First-principles data

Task: estimate the HSE06 on r²SCAN+rVV10 geometries result for a free-standing (010) film of 6 cation layers cut from monoclinic (P21/c) Hf0.5Zr0.5O2 (Hf and Zr in alternate planes, with 1 NH3 taken up on each face per 27 Å² cell) (remark: not checked against measurements; sensitive to the arrangement of H; the k-mesh can miss a band edge).
Answer: ionisation energy I measured to the upper of the slab's two vacuum levels 6.95 eV, ionization energy of the surface with the lower vacuum level 6.90 eV, electron affinity of the surface with the higher vacuum level 1.86 eV, electron affinity (E_vac − EC), lower-E_vac surface 1.81 eV and calculated E_gap (counting any surface states) 5.09 eV

Q: What does HSE06 on r²SCAN+rVV10 geometries give for a slab model of the monoclinic ZrO2 (010) surface (P21/c, free-standing, 6 cation layers) (substitutional NH on O sites, 2 per side per 27 Å² cell) (remark: this method missed its lab check; sensitive to the arrangement of H; the k-mesh can miss a band edge)?
A: The average bulk-referenced IP of the two surfaces is 6.59 eV.

Task: estimate the r²SCAN+rVV10 result for a freestanding (100)-oriented tetragonal HfO2 (P42/nmc) thin film with a thickness of 8 cation layers (indexing cell 3.6 Å × 3.6 Å × 5.2 Å, O-to-NH substitution density of 3 per 37 Å² per side) (remark: not checked against measurements; it may have no barrier to the lower form; sensitive to the arrangement of H; only metastable; the k-mesh can miss a band edge).
Answer: ionization energy averaged over both surfaces 4.69 eV, electron affinity averaged over both surfaces 0.94 eV and calculated E_gap (counting any surface states) 3.75 eV

Q: What does r²SCAN+rVV10 give for a free-standing (11-20) film of 6 cation layers cut from α (corundum, R-3c) Al2O3 (indexed on a 4.8 × 4.8 × 13.0 Å cell, with 2 × (O replaced by NH) on each face per 36 Å² cell) (remark: the same calculation in HSE06 missed its lab check; sensitive to the arrangement of H; the k-mesh can miss a band edge)?
A: The average bulk-referenced IP of the two surfaces is 6.64 eV.